We ran SevenNet-0 (machine-learned potential) on Cd4GeSiO8 in I-4, No. 82 and found that its formation energy is -1.6 eV/atom.
When HfW2N3 in P-3m1 is calculated with GGA-PBEsol, the formation energy is -0.6 eV/atom.
When InGaAlSb3 in P6_3mc, No. 186 is calculated with PET-OMat-S (machine-learned potential), the formation energy is -0.1 eV/atom.
We ran SevenNet-0 (machine-learned potential) on LiNi3Cu3Sn in Amm2, No. 38 and found that its formation energy is -0.1 eV/atom.
We ran GGA-PBEsol on YTi2NbO8 in I-4, No. 82 and found that its formation energy is -3.1 eV/atom.
When hexagonal tungsten trioxide in P6/mmm, No. 191 is calculated with r²SCAN, the formation energy is -2.3 eV/atom. When WO3 (yellow, P21/c) is measured, the formation enthalpy is -2.177 eV/atom (298 K).
We ran GGA-PBEsol on CSn2 in Imma, No. 74 and found that its formation energy is 0.6 eV/atom.
When MoTiCr2N4 in P2/m, No. 10 is calculated with r²SCAN (remark: doubtful: it includes the strain energy of another functional's geometry), the formation energy is -0.9 eV/atom.
When HfNbAlC in P3m1, No. 156 is calculated with SevenNet-l3i5 (machine-learned potential), the formation energy is -0.6 eV/atom.
We ran GGA-PBE on Ho3Mn4Sn4 in Immm and found that its formation energy is -0.2 eV/atom.
When GeHfO4 in P312 is calculated with LAK (remark: doubtful: it includes the strain energy of another functional's geometry), the formation energy is -2.7 eV/atom.
When YNiGa3 in Cmmm is calculated with GGA-PBE (remark: doubtful: it includes the strain energy of another functional's geometry), the formation energy is -0.5 eV/atom.
We ran GGA-PBEsol on Ag2H2OTe in Pm and found that its formation energy is -0.2 eV/atom.
When Co3Pd in Imm2 (spins ferromagnetic) is calculated with GGA-PBEsol, the formation energy is 0.1 eV/atom.
When MgCd2Se3 in Immm, No. 71 is calculated with PET-OMAD-S (machine-learned potential), the formation energy is -0.7 eV/atom.
We ran PBE+U on Rh3MnO6 in Cmmm, No. 65 and found that its formation energy is -1.4 eV/atom.